CrO4U [Pbcn]; r2SCAN+U (remark: without scattering by spins); κ_ph,a (300 K, r2SCAN+U BTE): 13.19 W m-1 K-1; r2SCAN+U phonon thermal conductivity in the b direction at 300 K from the Boltzmann transport equation: 7.32 W m-1 K-1; c-axis lattice thermal conductivity at 300 K from the Boltzmann transport equation with r2SCAN+U: 11.84 W m-1 K-1; largest eigenvalue of κ_lat (r2SCAN+U, phonon BTE, T = 300 K): 13.19 W m-1 K-1; directionally averaged isotopically pure lattice thermal conductivity κ_lat at 300 K from the Boltzmann transport equation with r²SCAN+U: 10.84 W m-1 K-1
Ga2SiTe [I-42d]; a thermal average over PBEsol's bands (fitted to HSE06's, with spin-orbit coupling); HSE06 conductivity effective mass of electrons: 0.332 m0
CoSc4Zn3 [Im-3m]; r²SCAN; B_0: 85 GPa
CdTe3Zn2 [Cc]; r²SCAN; phononic thermal conductivity κ_ph parallel to the crystallographic a axis at 300 K from the BTE at the r2SCAN level: 6.27 W m-1 K-1; κ_ph(300 K) parallel to b from the Peierls–Boltzmann equation at the r²SCAN level: 5.60 W m-1 K-1; c-axis κ_lat at 300 K from first-principles Boltzmann transport (r²SCAN): 6.08 W m-1 K-1; κ-weighted median phonon MFP (r2SCAN, BTE, 300 K): 173.3 nm; κ_L (avg., isotopically pure, 300 K, r2SCAN-BTE): 6.11 W m-1 K-1; proportion of heat-carrying phonon scattering due to four-phonon interactions in an r2SCAN BTE calculation at 300 K: 16.7 %
Bi2FeO6 [P-1], temperature: 300; Boltzmann equation in r2SCAN (remark: without scattering by spins); directionally averaged lattice thermal conductivity κ_L at 300 K from the r2SCAN phonon BTE: 1.75 W m-1 K-1; minimum over directions of the r2SCAN lattice thermal conductivity (LTC) at 300 K: 1.44 W m-1 K-1; lattice thermal conductivity anisotropy κ_max/κ_min at 300 K (r2SCAN): 1.41
AlC2InV4 (0001) surface [P-6m2]; r²SCAN; surface energy γ: 1.61 J/m²
N4TiZr3 [P-3m1]; r²SCAN; E_f: -1.91 eV atom⁻¹
FeO3Ti [Cc]; HSE06, on the structure from r2SCAN+U; optical permittivity ε_opt: 5.56
Lu2Se2S [Immm]; derived from AMSET without the carriers' screening of phonons (r2SCAN's bands fitted to HSE06's, with spin-orbit coupling), and from the phonons' Boltzmann equation (r2SCAN+rVV10); dimensionless figure of merit at 600 K, optimized over hole concentration, with the phonon thermal conductivity scaled from 300 K: 0.055
Ag2FeSe4Sn [I-42m], temperature: 300; Boltzmann equation in PET-OMat, on a structure that the potential relaxed and DFT didn't (remark: without scattering by spins); orientationally averaged κ_ph at T = 300 K from the BTE with MLIP force constants: 1.36 W m-1 K-1; highest principal lattice thermal conductivity at 300 K from the Peierls–Boltzmann equation with a machine-learned force field: 1.46 W m-1 K-1; MLIP-BTE phonon thermal conductivity at 300 K, minimised over all directions: 1.15 W m-1 K-1; κ_L,max/κ_L,min at 300 K (MLIP, BTE): 1.27; directionally averaged lattice thermal conductivity κ_L of the isotopically pure crystal at 300 K from the phonon BTE with an ML potential: 1.36 W m-1 K-1; lattice thermal conductivity along the a axis at 300 K from the Boltzmann transport equation with a machine learning interatomic potential: 1.46 W m-1 K-1
Ca3Ga2Ge3O12 [Ia-3d]; r²SCAN; density: 4.83 g/cm3; E_compound − E_competing phases: -47 meV per atom; cohesive energy E_c: 5.35 eV atom⁻¹
HI2La [P6_3/mmc]; HSE06+D3; mean atomic volume: 28.1 Å^3/atom